* Li3SmSb2 [P-3m1], O on Sb's site: hybrid DFT (HSE06) (remark: 4f levels left out) ε(+1/0) − E_v 0.07 eV, E_c − ε(+1/0) 0.00 eV
* Ba2ZnBi2 [Ibam], Ba vacancy: hybrid DFT (HSE06) ε(0/-1) − E_v 0.01 eV, E_c − ε(0/-1) 0.54 eV, ε(-1/-2) − E_v 0.04 eV, E_c − ε(-1/-2) 0.51 eV
* Ca4BiSbO [I4/mmm], random alloy: r2SCAN+rVV10 enthalpy of mixing 0.5 meV atom⁻¹, solid-solution interaction parameter W 0.007 eV per shared site, mass density 4.69 g/cm3, excess volume relative to Vegard's law 0.0 %
* orthorhombic LaBi3O4I4 [Amm2]: r2SCAN+rVV10 exfoliation energy 17.0 meV/Å^2, exfoliation energy 46 meV atom⁻¹, vacuum level difference between the two sides of the monolayer 0.13 eV
* orthorhombic MnFeGe [Pmmn], (001)-oriented surface, Mn-terminated, with Ge beneath: DFT (r2SCAN) surface relaxation Δz of the outer Mn atoms (relative to the slab center, outward positive) -0.14 Å
* α-iron disilicide, (101)-oriented surface, Si-terminated, with Fe beneath: DFT (r2SCAN) surface energy σ 1.67 J/m^2
* calcite-type ScBO3 [R-3c], F on O's site: r2SCAN with HSE06 band edges ε(+1/0) − E_v 5.32 eV, E_c − ε(+1/0) 0.98 eV
* wurtzite GaN [P63mc], Fe on Ga's site next to O on N's site: DFT (r2SCAN) E_bind for Fe_Ga^× + O_N^• → (Fe_Ga-O_N)^• (positive = bound) 0.09 eV, E_bind for Fe_Ga′ + O_N^• → (Fe_Ga-O_N)^× (positive = bound) 0.89 eV
* tetragonal MgZr2Ag [P4mm], (101)-oriented surface, terminated by half a layer of Zr, with Ag beneath and, on the other side, terminated by half a layer of Zr, with Zr and Mg beneath: DFT (r2SCAN) average surface energy of the two slab faces 1.57 J/m^2, average isotropic surface stress (positive = tensile) 1.7 N/m
* orthorhombic CsTaB2O6 [Pmn21], (110)-oriented surface, BO2-terminated, with 2 O beneath, from the bulk band edges: DFT (r2SCAN) EA 2.32 eV
* cubic MnCoRhGa [F-43m], (111)-oriented surface, terminated by half a layer of Co, with Ga beneath: DFT (r2SCAN) electron work function 4.33 eV
* hexagonal GST124, (10-110)-oriented surface, Te-terminated, with Sb beneath: r2SCAN+rVV10 direction-averaged surface stress (tensile positive) 0.0 N/m
* Hg2P2Se6 [C2/c], Se vacancy, site 8f at 0.21 0.11 0.16: r2SCAN+rVV10 with HSE06 band edges ε(0/-2) − E_v 1.74 eV, E_c − ε(0/-2) 0.15 eV
* BaNdGaO4 [P212121], O vacancy, site 4a at 0.24 0.45 0.3: DD-RSH-CAM (remark: further charges may be stable; 4f levels left out) ε(+2/0) − E_v 4.37 eV, E_c − ε(+2/0) 2.38 eV
* monoclinic Bi(HSeO3)(SeO3) [Cc], chlorine-for-oxygen substitution (Cl_O), position 4a, x/a = 0.24, y/b = 0.23, z/c = 0.13: r2SCAN+rVV10 with HSE06 band edges zero-phonon line (ZPL) for hole capture at q = -1 2.50 eV, reorganization energy for hole capture by the q = -1 defect 1.22 eV, average phonon energy for hole capture in charge state -1 42 meV, crossing-point barrier for nonradiative multiphonon hole capture by the center in charge state -1 0.33 eV, emission peak energy for radiative hole capture in charge state -1 1.27 eV, 300 K emission peak width (FWHM) for capture of a VBM hole by the -1 charge state 0.65 eV
* Ca2Al2SiO7 [P21], (001) surface, ending in O over CaSiO, from the bulk band edges: DFT (r2SCAN) EA 2.87 eV
* cubic Ti3Pt [Pm-3n], neutral platinum-site vacancy (V_Pt), Pt-rich regime: DFT (r2SCAN) formation enthalpy 5.69 eV
* tetragonal SrAu2Ga2 [P4/nmm], (100)-oriented surface, SrAu2Ga2-terminated, with SrAu2Ga2 beneath: DFT (r2SCAN) surface energy σ 0.87 J/m^2
* cubic ordered AlSb0.125As0.875 [F-43m], oxygen-for-arsenic substitution (O_As), Wyckoff position 24g (0.5, 0.25, 0.25): r2SCAN with HSE06 band edges (remark: further charges may be stable) ε(+1/-1) − E_v 0.91 eV, E_c − ε(+1/-1) 0.74 eV
* trigonal Ca9Sn3N2 [P-3m1], (10-11)-oriented surface, Ca6N2-terminated, with Ca beneath: DFT (r2SCAN) electron work function 2.80 eV
* orthorhombic barium metasilicate (BaSiO3) [P212121], nitrogen-for-oxygen substitution (N_O), position 4a, x/a = 0.18, y/b = 0.28, z/c = 0.54: hybrid DFT (HSE06) E_ZPL (electron capture, initial charge 0) 4.14 eV, Franck–Condon shift for electron capture at charge 0 1.30 eV, average phonon energy ⟨ħω⟩ for electron trapping at a defect of charge 0 78 meV, lower-bound estimate of the Huang–Rhys parameter S for electron trapping in charge state 0 16.6, classical electron capture barrier for charge state 0 1.56 eV, emission maximum assuming radiative electron capture by a center of charge 0 2.84 eV
* tetragonal LaMnCoGe2 [I-4m2], (001)-oriented surface, terminated by half a layer of La, with Ge beneath: DFT (r2SCAN) surface relaxation Δz of the outer La atoms (relative to the slab center, outward positive) -0.33 Å
* ziesite (copper pyrovanadate), (001)-oriented surface, Cu-terminated, with O beneath: DFT (r2SCAN) surface energy σ 0.65 J/m^2
* NaZn13-type LaCu13, (100)-oriented surface, La-terminated, with 2 Cu beneath: DFT (r2SCAN) electron work function 2.71 eV
* omega-zirconium [P6/mmm], (10-11)-oriented surface, Zr-terminated, with Zr and Zr beneath: DFT (r2SCAN) surface relaxation Δz of the outer Zr atoms (relative to the slab center, outward positive) -0.05 Å
* tetragonal CuMg2AlSe4 [I-42m], (001)-oriented surface, terminated by half a layer of Mg, with 2 Se beneath: DFT (r2SCAN) surface energy σ 0.76 J/m^2
* orthorhombic molybdenum trioxide (MoO3) [Cmcm], (010)-oriented surface, O-terminated, with Mo beneath: r2SCAN+rVV10 surface relaxation Δz of the outer O atoms (relative to the slab center, outward positive) 0.01 Å
* ZnBe2Se3 [Cc]: DFT (r2SCAN) atomic volume 18.9 Å^3/atom
* γ-bismuth triborate, small electron polaron: DFT (r2SCAN) stabilisation energy of the self-trapped state 0.72 eV, E_c − E_t 2.01 eV, lattice distortion energy 1.29 eV
* monoclinic cesium sulfamate (CsNH2SO3) [P21/c], (100)-oriented surface, H-terminated, with O beneath, from the bulk band edges: DFT (r2SCAN) ionization potential 6.23 eV
* cubic Sc2GeSe4 [Fd-3m], zirconium-for-scandium substitution (Zr_Sc), at the chemical potential limit most favorable to the defect: r2SCAN+rVV10 with HSE06 band edges (remark: further charges may be stable) E_form (E_F at midgap) 0.81 eV
* Cd0.75Mg0.25SiAs2 [I-42d], random alloy: DFT (r2SCAN) atomic volume 23.8 Å^3/atom